{"formula": "HfZrMo4", "sg": "F-43m, #216", "case": "W substituting for Mo (WMo), with 25% tungsten", "xc": "WC", "electronic DOS in a window of about ±0.4 eV centered on the Fermi energy [states/eV per atom]": 0.563}
{"formula": "In2AlNSb2", "sg": "P3m1, #156", "case": "neutral missing Al atom (VAl), 24-atom supercell, referenced to the pure elements", "xc": "PET-OMat-S (machine-learned potential)", "ΔEf [eV]": 2.81}
{"formula": "GaAlSb2", "sg": "Cm, #8", "xc": "DFT (PBE)", "theoretical largest gap near EF [eV]": 0.488, "theoretical HOMO-LUMO gap [eV]": 0.488}
{"formula": "PtMoSe3Te", "sg": "P3m1", "case": "I substituting for Te, 1 in 4", "xc": "r2SCAN+rVV10", "electronic DOS in a window of about ±0.4 eV centered on the Fermi energy [states/eV per atom]": 0.491}
{"formula": "fcc Ba(111) slab", "case": "7.1-Å-thick slab", "xc": "MS2", "work function Φ [eV]": 2.35, "experiment": "Ba (phase not stated): work function = 2.52 eV (approximate, surface-state dependent, photoelectric effect)"}
{"formula": "KScHfSnO6", "sg": "Pm", "xc": "DFT (PBE)", "average electron effective mass [m₀]": 0.46}
{"formula": "Ga3Al3P2As4", "sg": "P3m1, #156", "xc": "PET-MAD-S 1.6 (machine-learned potential)", "C44 [GPa]": 35.24, "Poisson's ratio νH in the Hill approximation": 0.248, "empirical Vickers hardness estimate [GPa]": 6.490}
{"formula": "SrCaSbI(110) slab", "sg": "P4/mmm, #123", "case": "6.6-Å-thick slab", "xc": "PBE+D3(BJ)", "remark": "doubtful: it includes the strain energy of another functional's geometry", "surface energy [J/m2]": 0.38}
{"formula": "Ge3Si3N8", "sg": "P-6, #174", "case": "neutral missing N atom (VN) (next to 3 Ge), 28 atoms per supercell", "xc": "DFT (PBEsol)", "theoretical largest gap near EF [eV]": 1.491, "theoretical HOMO-LUMO gap [eV]": 0.000}
{"formula": "YInN2(001) slab", "sg": "I41/amd, #141", "case": "9.3-Å-thick slab", "xc": "LAK", "remark": "doubtful: it includes the strain energy of another functional's geometry", "surface energy [J/m2]": 0.95}
{"formula": "InGaSbAs", "sg": "R3m", "case": "(11-20) surface, 6.5 Å film", "xc": "DFT (PBEsol)", "mean nearest-neighbour distance [angstrom]": 2.546, "film thickness measured between the outermost atomic centers [angstrom]": 4.860, "shortest interatomic contact [angstrom]": 2.432}
{"formula": "FeMo2(11-20) slab", "sg": "P-3m1, #164", "case": "6.5-Å-thick slab", "xc": "PW91", "theoretical electronic band gap [eV]": 0.00}
{"formula": "HfTiO4(010) slab", "sg": "P21/m, #11", "case": "3.6-Å-thick slab", "xc": "DFT (PBE)", "remark": "doubtful: the cells may differ in a second way, such as a distortion that only some of them made, so their differences needn't come from the stated change", "E_vac − E_VBM [eV]": 7.81}
{"formula": "antifluorite Be2B(111) slab", "case": "7.9-Å-thick slab", "xc": "RPBE", "electronic DOS in a window of about ±0.2 eV centered on the Fermi energy [states/eV per atom]": 0.160}
{"formula": "antifluorite K2PtBr6(111) slab", "case": "11.5-Å-thick slab", "xc": "PW91", "CBM depth below vacuum [eV]": 4.94}
{"formula": "Pt2Al3", "sg": "P-3m1", "case": "neutral Pt vacancy, 30-atom cell", "xc": "DFT (PBE)", "electronic DOS in a window of about ±0.4 eV centered on the Fermi energy [states/eV per atom]": 0.232}